Computed values

Task: estimate the r2SCAN meta-GGA result for orthorhombic SrPbHf₂S₄O₂ (Imm2, No. 44) (remark: doubtful).
Answer: electron effective mass 0.39 electron masses

Q: What does MS-PBEl give for BaSrZnO2Br2 (Cm)?
A: The electron effective mass is 0.42 electron masses.

Q: What does rVV10 give for monoclinic ordered WS₁.₂Se₀.₈ (Cm, No. 8) (remark: doubtful)?
A: The electron effective mass is 0.59 electron masses.

Task: estimate the DFT (PBEsol) result for tetragonal RbLiMgCl₄ (I4mm, No. 107).
Answer: electron effective mass 0.45 electron masses

Task: estimate the TASK result for PbB2Se3S (C2) (remark: doubtful).
Answer: electron effective mass 0.77 electron masses

Q: What does DFT-LDA give for rhombohedral Pb₂Bi₂STe₄ (R3m, No. 160)?
A: The electron effective mass is 0.18 electron masses.

Task: estimate the DFT-LDA result for tetragonal ordered ZnS₀.₈Te₀.₂ (I4̄, No. 82).
Answer: electron effective mass 0.14 electron masses

Task: estimate the DFT (PBEsol) result for AgLiMgO2 (C2/m).
Answer: electron effective mass 0.35 electron masses

Q: What does HSE06 hybrid DFT give for trigonal Ca₃Zn₃S₄Te₂ (P3m1, No. 156)?
A: The electron effective mass is 0.25 electron masses.

Q: What does r2SCAN meta-GGA give for orthorhombic Cs₂AgTaSe₄ (Fddd, No. 70)?
A: The electron effective mass is 2.88 electron masses.

Task: estimate the r2SCAN meta-GGA result for monoclinic Li₂YSbTe₄ (P2/m, No. 10) (remark: doubtful).
Answer: electron effective mass 0.27 electron masses

Q: What does r2SCAN+D3(BJ)-ATM give for tetragonal LaLuNb₂S₈ (I4̄, No. 82)?
A: The electron effective mass is 1.35 electron masses.